According to PBEsol, neutral O in an interstitial position in ordered Sn0.4Ge0.6 (Cm) (30 atoms per supercell) has a largest shift of a host atom of 0.481 Å.

At the r²SCAN level, neutral N in an interstitial position in Hf2P4ScY (P2/m) (32 atoms per supercell) shows a largest shift of a host atom of 0.367 Å.

According to r²SCAN, a neutral H interstitial in K3TeH (Pm-3m) (40-atom cell) has a largest shift of a host atom of 0.144 Å.

According to r²SCAN, neutral O in an interstitial position in ordered In0.75Al0.25N (Amm2) (32 atoms per supercell) has a largest shift of a host atom of 0.715 Å.

According to r²SCAN, neutral O in an interstitial position in Mg3S5Te3Zn5 (P3m1) (48 atoms per supercell) has a largest shift of a host atom of 0.542 Å.

According to r²SCAN, a neutral B monovacancy (site 1 of 3) in B4Cr2VW3 (C2) (30 atoms per supercell) has a largest shift of a host atom of 0.034 Å.

At the r2SCAN+D3(BJ) level, neutral Li in an interstitial position in P2S6Ti (R3) (36 atoms per supercell) shows a largest shift of a host atom of 0.094 Å.

At the r²SCAN level, a neutral native Ga interstitial in Al5GaN8Sc2 (Cm) (32 atoms per supercell) shows a largest shift of a host atom of 0.519 Å.

At the HSE06 level, a neutral native S interstitial in Cd7HgS7Se (R3m) (48 atoms per supercell) shows a largest shift of a host atom of 0.972 Å.

At the r2SCAN+D3(BJ) level, a neutral O interstitial in PtTiNb2S8 (P3m1) (36-atom cell) shows a largest shift of a host atom of 0.322 Å.

At the r²SCAN level, neutral O in an interstitial position in Ag2K2S4Ti (C222) (36 atoms per supercell) shows a largest shift of a host atom of 0.500 Å.

According to r²SCAN, neutral Ag on the Cu site in Ag8CuIn3 (P3m1) (48 atoms per supercell) (remark: doubtful: the cells may differ in a second way, such as a distortion that only some of them made, so their differences needn't come from the stated change) has a largest shift of a host atom of 0.788 Å.

According to r²SCAN, a neutral native N interstitial in BaBe2N2 (I4/mcm) (30 atoms per supercell) has a largest shift of a host atom of 0.680 Å.

At the r²SCAN level, a neutral Cu monovacancy in CuHf4Zn (P4/mcc) (24 atoms per supercell) shows a largest shift of a host atom of 0.045 Å.

At the r²SCAN level, a neutral Co interstitial in 4H-SiC (P63mc) (72-atom cell) shows a largest shift of a host atom of 0.120 Å.

At the r²SCAN level, neutral H in an interstitial position in A15 SiW3 (32 atoms per supercell) shows a largest shift of a host atom of 0.120 Å.

At the r²SCAN level, a neutral native N interstitial in N4NbTiW2 (Amm2) (24 atoms per supercell) shows a largest shift of a host atom of 0.543 Å.

At the r2SCAN+D3(BJ) level, neutral B in an interstitial position in Sb2Se (P-3m1) (36 atoms per supercell) shows a largest shift of a host atom of 1.020 Å.

According to r²SCAN, neutral Li in an interstitial position in CdS6Zn5 (R3) (24 atoms per supercell) has a largest shift of a host atom of 0.214 Å.

At the r²SCAN level, a neutral native Ba interstitial in AuBa2 (I4/mmm) (27 atoms per supercell) shows a largest shift of a host atom of 0.423 Å.

According to r2SCAN+D3(BJ), neutral F in an interstitial position in I6Mg2V (P-31m) (27 atoms per supercell) has a largest shift of a host atom of 1.552 Å.

According to r²SCAN, a neutral At interstitial in SrCoO6At (P312) (27-atom cell) has a largest shift of a host atom of 0.523 Å.

According to r²SCAN, a neutral native O interstitial in AlLu2O6Sc (R3) (40 atoms per supercell) has a largest shift of a host atom of 0.203 Å.

According to r2SCAN+rVV10, neutral H in an interstitial position in ordered Sn0.5Ge0.5O (P4/nmm) (32 atoms per supercell) has a largest shift of a host atom of 0.430 Å.

According to r²SCAN, neutral H in an interstitial position in BCaPt3 (P-6m2) (30 atoms per supercell) has a largest shift of a host atom of 0.075 Å.

At the r²SCAN level, a neutral C interstitial in Pd5AuCu2 (I4/mmm) (32-atom cell) shows a largest shift of a host atom of 0.117 Å.

According to r²SCAN, neutral Cu in an interstitial position in GeLi2MgTe4 (I-4) (32 atoms per supercell) has a largest shift of a host atom of 0.161 Å.

According to r²SCAN, a neutral native Zr interstitial in NiSiZr (Imm2) (24 atoms per supercell) has a largest shift of a host atom of 1.660 Å.

According to r²SCAN, neutral H in an interstitial position in CNNb2 (P3m1) (32 atoms per supercell) has a largest shift of a host atom of 0.186 Å.

At the r²SCAN level, a neutral native O interstitial in H2O4U (Cmce) (56 atoms per supercell) shows a largest shift of a host atom of 0.796 Å.

According to r²SCAN, a neutral Ge monovacancy (site 3 of 7) in ordered Ge3.5Si3.5C (Cm) (32 atoms per supercell) has a largest shift of a host atom of 1.996 Å.

According to PBEsol, a neutral Zn interstitial in CdHg4ZnS6 (Cm) (36-atom cell) has a largest shift of a host atom of 0.252 Å.